Simulation summary

PH3 adsorbed on low-cristobalite SiO2(101) with a surface Si–CH3 density of 4.9 nm⁻², molecular adsorption, coverage 0.61 nm⁻²
functional: r2SCAN+rVV10
d_min(H_ads···O_surf), nonbonded: 2.56 angstrom
maximum adsorption-induced P–H bond length change: -0.001 angstrom

Co(MeCp)2 adsorbed on hydroxylated α-Al2O3(0001), with 15.3 bridging OH per nm², coverage 0.73 per nm², intact
functional: r2SCAN+rVV10
d_min(H_ads···O_surf), nonbonded: 2.21 angstrom
maximum adsorption-induced Co–C bond length change: 0.021 angstrom